DFT results

crystal & space group & theory & remark & CBM effective mass [m_0] \\
\hline
SrTaNO2 & P4mm & LDA & - & 0.42 \\
AgCuAl2Te4 & I-42m & GAM & - & 0.08 \\
ordered K$_{0.5}$Rb$_{1.5}$ZnSe$_{2}$ & Cm & GGA-PBEsol & - & 0.23 \\
NbV3O10 & Pm & SCAN+rVV10 & doubtful & 1.59 \\